According to r2SCAN+U, a (001)-oriented surface of tetragonal Al2CuO4 (P4_122) (remark: may be polar) has a surface energy of 1.91 J/m2.

According to r2SCAN, the (101) surface of SrLa2Al3O9 (P4/mmm) has a surface energy of 1.31 J/m2.

At the r2SCAN level, the (102) surface of TiWFe4Al2 (I41/amd) (no spin) shows a surface energy of 3.23 J/m2.

According to r2SCAN, a (10-1)-oriented surface of monoclinic WLaCaLiO6 (P2_1) (remark: perhaps lowered by a distortion) has a surface energy of 0.99 J/m2.

According to r2SCAN, a (20-1)-oriented surface of monoclinic In2Au15Cu2Nb (Pm) has a surface energy of 0.91 J/m2.

According to r2SCAN, a (20-21)-oriented surface of hexagonal NiMoP (P-62m) (ISPIN = 1) has a surface energy of 2.12 J/m2.

At the r2SCAN level, a (001)-oriented surface of monoclinic CrAlCaO4 (P2_1/m) shows a surface energy of 1.26 J/m2.

At the r2SCAN level, a (10-14)-oriented surface of rhombohedral Ir2Al2La3SrO12 (R-3) shows a surface energy of 1.55 J/m2.